First-principles data

At the PBE level, a Σ5(210) Mo bicrystal with B and Os at the boundary shows a boundary energy of -1.02 J/m², an embrittling potency of -0.496 eV per solute and a boundary expansion of 1.14 Å.